Simulation summary

Sn3TiTe8 (R-3m) was studied in DFT-LDA (remark: doubtful: it includes the strain energy of another functional's geometry), where its formation enthalpy equals -0.23 eV atom⁻¹.
A 2D sheet of ordered W0.5Mo0.5STe (Pm) (1 layer) was studied in TM, where its calculated Eg^dir equals 1.358 eV.
The neutral Ni vacancy (VNi) (site 3 of 3) in Al6 Ni5 Pt1 (Cmmm) (36-atom cell, from the pure elements) was studied in PET-OMat-S (machine-learned potential), where its formation energy equals 0.94 eV.
A Hg dopant on a Zn site (HgZn) in Al2 Ba2 Zn1 (C2/m) (1 in 7) was studied in BEEF-vdW (remark: doubtful: it includes the strain energy of another functional's geometry), where its substitution energy E_sub equals 0.13 eV.
Within rMGGAC, the (110) P1 Pt1 Ru1 surface (F-43m) (3.9 Å film) is found to have a work function of 4.89 eV.
Within DFT (PBEsol), the neutral N vacancy (VN) (site 8 of 8) in N6 Zn1 (C2) (42-atom cell) is found to have a net spin magnetic moment per cell of 1 μ_B and a largest local spin magnetic moment μ_spin of 0.169 μ_B.
the (110) Ag1 B1 Pt2 surface (P2_1/m) (12.5 Å film) was studied in HSE06 hybrid DFT, where its work function equals 4.97 eV.
the (11-20) Al1 Pt2 Si1 Zn4 surface (P-6m2) (4.2 Å film) was studied in DFT (PBEsol), where its work function equals 4.61 eV.
BaRhTeO6 (P312) was studied in r2SCAN meta-GGA, where its calculated electronic band gap equals 0.00 eV.
Within HSE06 hybrid DFT, the (100) Al7 Co2 Fe2 surface (C2/m) (8.9 Å film) is found to have a calculated electronic band gap of 0.00 eV.
the (11-20) ordered MgSe0.25Te0.75 surface (R3m) (11.2 Å film) was studied in HSE06 hybrid DFT, where its EA equals 3.09 eV.
Within HSE06 hybrid DFT, the (11-20) Bi1 O3 Sr1 surface (R-3) (12.2 Å film) is found to have an IP of 5.63 eV.